DFT results

According to DFT-PBEsol, the band of the symmetric C-H stretch of CH3 bonded to N (5 modes per cell) at the reacting site after the step N-H* + Hf(NMe2)4 → N-Hf(NMe2)3* + HNMe2 on saturated AlN(10-10) with one Al–NH2 bond per topmost Al and one N–H bond per topmost N (supercell cross-section 0.9 nm²) (remark: the product may have lower forms) has a mean length of the stretching bonds of 1.116 Å.
At the rev-vdW-DF2 level, the reaction cyclo[CH2CH2CH2CH2CH]* → cyclo[CH2CH2CH2CHCH]* + H* on Si-terminated HfSi(210) (axes b < c < a) shows a C-H distance in the transition state (breaking bond) of 1.60 Å, a magnitude of the transition state's imaginary frequency (rigid slab) of 759 cm-1, a net Bader charge on the adsorbate in the transition state of -0.53 e and a zero-point correction to the forward barrier of -0.16 eV.
According to binary-encounter-Bethe (BEB) theory on Hartree-Fock orbitals with an ωB97M-V threshold, gaseous OsMe2 (name: dimethylosmium) (remark: not checked against measurements; Hartree-Fock's electronic state may differ from DFT's) has an electron-impact ionization rate coefficient (Maxwellian electrons, kT = 2 eV) of 6.6e-16 m³/s, an electron-impact ionization rate coefficient (Maxwellian electrons, kT = 3 eV) of 4.1e-15 m³/s, an electron-impact ionization rate coefficient (Maxwellian electrons, kT = 5 eV) of 2.2e-14 m³/s and an electron-impact ionization rate coefficient (Maxwellian electrons, kT = 10 eV) of 9.8e-14 m³/s.
According to r2SCAN+rVV10, polar orthorhombic (Pca21) Hf0.5Zr0.5O2 with Ti on 6.25% of the cation sites ((001)-oriented film at -3% epitaxial strain, biaxial, one Hf15Zr15Ti2O64 special quasirandom structure, uniform switching through the Pbcm phase, oxygen ions passing through the cation planes) (remark: this method missed its lab check; real films switch at far lower fields) has an intrinsic coercive field from the path's steepest slope (forward) of 15.4 MV/cm and an intrinsic coercive field from the path's steepest slope (backward) of 15.4 MV/cm.
At the transition-state theory on ωB97M-V//r2SCAN+rVV10 level, the reaction N-H* + HfCpCl3 → N-Hf(C5H5)Cl2* + HCl (HfCpCl3 = trichloro(cyclopentadienyl)hafnium) at a full inhibitor layer of acetic acid (bound by AcOH + NH2* → C2H3O2* + NH3; 4.3 per nm²), less one molecule per cell, on a-Si3N4 surface bearing 4.3 NH2 groups and 4.3 NH groups per nm² (1.16 nm² supercell, gas pressure 10 Pa) (remark: not checked against measurements; its edge-sharing tetrahedra may be unusually reactive; one patch of a glass that a learned potential made; the slab has a lower form; with estimated vibrations) shows a Arrhenius activation energy of the reaction from the adsorbed state (250 °C) of 1.72 eV, a log10 of the rate constant of the reaction from the adsorbed state in s⁻¹ (250 °C) of -3.5 and a log10 of the reaction probability per collision (250 °C) of -7.9.
At the ωB97M-V//ωB97X-D3(BJ) level, the gas-phase dissociation TiCl(OEt)⁻ → Ti(OEt) + Cl⁻ (remark: not checked against measurements; a ground state's spin is unsure) shows a dissociation energy at 0 K of 2.66 eV.
According to DD-RSH-CAM, As on O's site in alpha-quartz SiO2 (P3221) has a distance from the As atom to its nearest neighbour, O (charge +2) of 2.00 Å, a displacement of the As atom from the lattice site (charge +2) of 1.08 Å, a distance from the As atom to its nearest neighbour, O (charge +1) of 2.01 Å, a displacement of the As atom from the lattice site (charge +1) of 1.12 Å, a distance from the As atom to its nearest neighbour, Si (charge 0) of 2.24 Å and a displacement of the As atom from the lattice site (charge 0) of 0.82 Å.
At the r2SCAN+rVV10 level, Si(100)-(2×1) slab, one OH plus one H per dimer, every OH on the same row side, after F substitution of 0.8 OH per square nanometre (1.18 nm^2 surface supercell) (remark: this method missed its lab check on level shifts) shows a shift of the vacuum level from the unmodified surface (against the potential deep in the slab) of 0.24 eV.
According to transition-state theory with Eckart tunneling on r2SCAN-D4//ωB97X-D3(BJ), the vapor-phase reaction of SiH3N(CH3)2 with Al(C2H5)3 to form SiH2(CH2CH3)(N(CH3)2) and AlH(C2H5)2 (remark: not checked against measurements) has a log10 of the rate constant in cm³ molecule⁻¹ s⁻¹ (100 °C, high-pressure limit) of -21.8, a log10 of the rate constant in cm³ molecule⁻¹ s⁻¹ (200 °C, high-pressure limit) of -20.8, a log10 of the rate constant in cm³ molecule⁻¹ s⁻¹ (300 °C, high-pressure limit) of -20.0 and a log10 of the rate constant in cm³ molecule⁻¹ s⁻¹ (400 °C, high-pressure limit) of -19.5.
According to DFT-r2SCAN, a Zn atom (bonded to 3 O; to 4 O without the defect; 1.60 Å from the defect) at an O vacancy holding one H (charge -1; as H on metal; the missing O was bonded to 2 In and 2 Zn; nearest metals Zn at 1.6 Å, In at 1.9 Å, Zn at 2.3 Å, In at 2.8 Å and Zn at 3.5 Å) in amorphous In-Ga-Zn oxide (In:Ga:Zn = 1:1:2) (remark: such values missed their lab check; a learned potential made the glass; metals trap two of the electrons, and in HSE06 such forms are almost never as stable as charge +1) has a quadrupole coupling C_Q of ⁶⁷Zn of -13.9 MHz and a field-gradient asymmetry η of 0.66.
At the DFT-r2SCAN level, P on Si's site in PtSi (Pnma) (remark: not checked against measurements; the crystal distorts easily, so it may depend on the cell) shows a formation energy relative to that of P's most stable site (extreme Pt-rich limit, where a native defect costs no energy) of 0.00 eV, a formation energy relative to that of P's most stable site (extreme Si-rich limit, where a native defect costs no energy) of 0.00 eV and a formation energy relative to that of P's most stable site (chemical potentials midway between their two extremes) of 0.00 eV.
According to RPBE//r2SCAN+rVV10, the etch reaction HfF4(s) + NH3(g) → HfF4(NH3)(g) of bulk HfF4 crystal (C2/c) (remark: only r2SCAN+rVV10 has a lab check's verdict) has an overall reaction energy per atom removed of -0.25 eV.
According to r2SCAN+rVV10, a surface Al atom (bonded to H and 6 Al; 0.4 Å above the adsorbate-free surface's top heavy atom) beside reacted HBr (split into Br (on Al) and H (on Al)) on clean Al(111) (adsorbed at an areal density of 0.91/nm²) (remark: other products may be lower) has a bond length Al-H of 1.61 Å, a shortest bond length Al-Al of 2.85 Å and a longest bond length Al-Al of 2.86 Å.
At the scalar-relativistic CCSD(T) level, the isolated neutral Se–Cs diatomic system (ΔE = E_pair − ΣE_atom, lowest electronic state identified) (remark: not checked against measurements) shows an interaction energy (2.2 Å apart) of 0.873 eV, an interaction energy (2.4 Å apart) of -0.924 eV and an interaction energy (2.6 Å apart) of -1.826 eV.
At the LAK on r2SCAN geometries level, an In atom (bonded to 5 O; to 6 O without the defect; 2.36 Å from the defect) at an O vacancy (charge +2; the missing O was bonded to 3 In and 1 Zn; nearest metals In at 2.4 Å, In at 2.4 Å, In at 2.5 Å, Zn at 2.5 Å and Zn at 3.2 Å) in amorphous In-Ga-Zn oxide (In:Ga:Zn = 4:1:1) (remark: such values missed their lab check, which had only other elements; a learned potential made the glass) shows a quadrupole coupling C_Q of ¹¹⁵In of 279 MHz.
At the r2SCAN+rVV10 + spin-orbit coupling level, C at the Se site of monolayer SnSe in its puckered, phosphorene-type phase (free-standing) (remark: an unsure charge correction; such values missed their lab check) shows a transition level above valence band (+2/0) of -0.18 eV, a transition level below conduction band (+2/0) of 1.48 eV, a transition level relative to the vacuum level (+2/0) of -4.83 eV, a transition level above valence band (0/-2) of 0.71 eV, a transition level below conduction band (0/-2) of 0.59 eV and a transition level relative to the vacuum level (0/-2) of -3.93 eV.
According to DFT-r2SCAN, an O atom (bonded to 2 In and 1 Ga; 2.05 Å from the defect) at interstitial H (charge -1; as a hydroxyl; nearest metals In at 2.7 Å, In at 2.8 Å, In at 2.9 Å, In at 3.0 Å and Zn at 3.1 Å) in amorphous In-Ga-Zn-O (In:Ga:Zn = 3:1:1) (remark: not checked against measurements; a learned potential made the glass; metals trap two of the electrons, and in HSE06 such forms are almost never as stable as charge +1; includes a lasting rearrangement of the glass; without the cell's charged background, about 0.2 eV higher per unit of positive charge; with the core hole its sign may differ) has an initial-state O 1s binding-energy shift (relative to its element's mean in the defect-free film) of 0.24 eV and an initial-state O 1s binding-energy shift (relative to the same atom without the defect) of 0.28 eV.
According to DFT-r2SCAN, an O vacancy holding two H (charge +1; as two H on metals; the missing O was bonded to 1 In and 3 Zn; nearest metals Zn at 1.8 Å, In at 2.0 Å, Zn at 2.1 Å, Zn at 3.0 Å and Zn at 3.1 Å) in amorphous InGaZnO4 of low density (4.75 g/cm³) (remark: not checked against measurements; a learned potential made the glass; the structure isn't a minimum in HSE06; this form is never the stable one in HSE06) has a standard deviation of the whole ESR pattern from In, Ga and H hyperfine splittings of 28.4 mT, a standard deviation of the whole ESR pattern from In, Ga and H hyperfine splittings (without the nucleus that adds most) of 19.7 mT and a participation ratio of the spin (as a share of a cell of about 170 atoms) of 0.026.
At the DFT-r2SCAN level, a Ga atom (neighbours O at 1.81, 1.86, 1.87 and 1.91 Å; nearest metal Ga at 3.05 Å; 4.68 Å from the defect) at an O vacancy (charge +1; the missing O was bonded to 1 Ga and 3 Zn; nearest metals Ga at 1.8 Å, Zn at 2.1 Å, Zn at 2.7 Å, Ga at 2.8 Å and Zn at 3.1 Å) in amorphous Ga-Zn-O with Ga:Zn = 1:1 (remark: a learned potential made the glass; this form is never the stable one in HSE06) shows a net s spin on the atom (in its PAW sphere) of 0.003 electrons, a net p spin on the atom (in its PAW sphere) of 0.003 electrons and a net d spin on the atom (in its PAW sphere) of 0.001 electrons.
At the transition-state theory on r2SCAN+rVV10 level, the reaction AcOH → OAc* + H* (by O-H scission; AcOH = acetic acid) on amorphous MoO3 with an OH density of 4.1 nm⁻², as a model of native Mo oxide (1.46 nm² supercell, gas pressure 10 Pa) (remark: this method missed its lab check on sticking probabilities; a lower path may exist; one patch of a glass that a learned potential made; with estimated vibrations) shows a log10 of the prefactor of the reaction from the adsorbed state in s⁻¹ (250 °C) of 12.2 and a log10 of the rate constant of the reaction from the adsorbed state in s⁻¹ (250 °C) of 6.4.
According to r2SCAN (VASP), N on Sb's site at the intrinsic stacking fault on (111) in AlSb (F-43m) (charge 0) has a relaxation volume (far from the fault) of -57.3 Å³.
According to rev-vdW-DF2, a lone hydrogen adatom on monolayer MoS2 (remark: not checked against measurements) has an adsorption energy from the free atom (negative if bound) of -0.797 eV.
At the r2SCAN+rVV10 level, single Ga atom on suspended single-layer 1T-PtS2 with one V_S in the top face (relaxed adsorption geometry, approach from above, periodic sheet of 47 atoms) shows a highest filled level relative to the vacuum (on the atom's side) of -5.68 eV and a lowest empty level relative to the vacuum (on the atom's side) of -5.04 eV.
According to rev-vdW-DF2 with HSE06 band edges, O on Se's site in GeAsSe (Pnna) (with the pure elements as reservoirs) (remark: not checked against measurements) has a formation energy with Fermi level in mid gap of -1.61 eV and a most stable charge with Fermi level in mid gap of 0.00 e.
According to CCSD(T)//ωB97X-D3(BJ), I-atom loss on electron ionization of gaseous LaI3 (products: LaI2⁺ + I + 2 e⁻) (remark: not checked against measurements; includes a large, rough spin-orbit shift) has a thermochemical threshold energy at 0 K of 9.78 eV.
According to vdW-DF2, H2O adsorbed on bare Au(111) (coverage 0.86 per nm², intact) (remark: the same calculation in r2SCAN+rVV10 missed its lab check; the real surface's reconstruction is left out) has an adsorption energy (negative if bound) of -0.20 eV.
According to DFT-r2SCAN, the Σ11 (7 7 10)/(1 1 14)[1-10] asymmetric tilt grain boundary in bcc W (remark: not checked against measurements) has a work of separation of 5.34 J/m².
At the DFT-r2SCAN level, a Zn atom (bonded to 4 O; 3.81 Å from the defect) at an O vacancy holding one H (charge -1; as H on metal; the missing O was bonded to 2 In and 2 Zn; nearest metals Zn at 1.9 Å, In at 2.1 Å, In at 2.1 Å, Zn at 2.5 Å and In at 3.2 Å) in amorphous In-Ga-Zn oxide (In:Ga:Zn = 5:1:6) (remark: such values missed their lab check; a learned potential made the glass; it may ionize in a larger cell; metals trap two of the electrons, and in HSE06 such forms are almost never as stable as charge +1; the sign means little, as η is near 1) shows a quadrupole coupling C_Q of ⁶⁷Zn of -22.2 MHz and a field-gradient asymmetry η of 1.
At the r2SCAN+rVV10 on rev-vdW-DF2 geometries level, an ordered monolayer of the phosphonic acid C12H27O3P (R-PO(OH)2 → RPO3H* + ½ H2, R = dodecyl) on clean Mo(110) (3.58 × 10¹⁴ molecules/cm², 1 per cell) (remark: this kind of calculation missed its lab check; such changes were mostly too negative) shows a change in work function on coating of -1.81 eV.
According to PBE0-D3(BJ)//ωB97X-D3(BJ), the gas-phase ligand exchange Ir(acac)(CO)2 + AlH3 → IrH(CO)2 + AlH2(acac) (acac: acetylacetonate) (remark: not checked against measurements) has a reaction enthalpy at 298 K of -73.0 kJ/mol.
According to r2SCAN+rVV10, one H2 molecule in B-doped silica glass with B/Si = 4/15 (simulated as Si30B8O72) (transition state at the bottleneck of one cell, in a ring of 8 Si, 2 B and 10 O atoms, centered 2.05 Å from the nearest atom of the unperturbed glass, shortest contact H–O 2.27 Å) (remark: the glass is a bond-switching model) has a harmonic wavenumber of the guest with the glass held still (highest mode) of 4480 cm-1, a harmonic wavenumber of the guest with the glass held still (2nd highest mode) of 770 cm-1, a harmonic wavenumber of the guest with the glass held still (3rd highest mode) of 400 cm-1, a harmonic wavenumber of the guest with the glass held still (4th highest mode) of 310 cm-1 and a harmonic wavenumber of the guest with the glass held still (5th highest mode) of 240 cm-1.
According to ωB97M-V//ωB97X-D3(BJ), H⁺ elimination from CHFCl2⁺ in vacuum to yield CFCl2 (remark: not checked against measurements) has a dissociation energy at 0 K of 6.32 eV.